Calculated properties

thermal ALD cycle Ir(CH2CHCH2)(CO)3 / purge / H2O / purge for Ir on Ir(211), doses: 10 Pa for 2 s then 100 Pa for 10 s, with 5 s purges by a mean-field microkinetic model on optB88-vdW//rev-vdW-DF2 (worse than guessing on published processes) (remark: this model missed its lab check; every site acts as a step edge in the model; the precursor already loosens a ligand as it lands; the model has no sink for the precursor's carbon, so any that stays limits growth; no growth of Ir, with solid C favoured; that may be false, as this functional puts deposition too far uphill; a gap in growth may be false, as a full layer can jam in the model) => net growth per cycle (GPC) of Ir at 100 °C 0.00 atoms/nm², net growth per cycle (GPC) of Ir at 200 °C 0.00 atoms/nm²